When GaInTi6N2 (Fm-3m) is calculated with optB88-vdW (remark: doubtful: the cell and its end members may not have kept one structure), the energy of mixing from Ti3InN and Ti3GaN in the Pm-3m structure is 7.429 meV/atom.